Calculated properties

With HSE, we obtain for Hg2Ti2O9P2 [I4/m] a calculated least direct gap of 2.14 eV.

With r²SCAN+rVV10, we obtain for NiSe6I2 [P-1] an electron effective mass of 0.78 electron masses.